Simulation summary

Within r²SCAN+rVV10, a film of Al2O3(0001) [R-3c] on Sb2Se3(100) [Pnma] is found to have a work of separation W_sep of 0.39 J/m2, a shortest interatomic distance across the interface of 2.56 Å and an interface dipole of 0.65 eV.